Computed values

| Compound | Case | Theory | Remark | Energy of the conduction valley at K relative to the band edge (undoped host) [eV] | Change on doping in the energy of the conduction valley at K relative to the band edge [eV] | Depth of the valence valley at K below the valence band edge (undoped host) [eV] | Change on doping in the depth of the valence valley at K below the valence band edge [eV] |
|---|---|---|---|---|---|---|---|
| hexagonal 2H-MoTe2 (P63/mmc) with Mo sites 3.12% occupied by Nb (4.1×10²⁰ dopants/cm³) | periodically doped bulk layered solid, neutral dopants, cell held at the pristine r2SCAN+rVV10 size and shape, no spin-orbit interaction | TASK on r2SCAN+rVV10 geometries | not checked against measurements | 0.027 | 0.007 | 0.038 | -0.020 |